gaseous GaMe2(NSi2H6), name: (disilylamido)dimethylgallium / ωB97M-V//ωB97X-D3(BJ) / ionization energy without geometry relaxation: 9.34 eV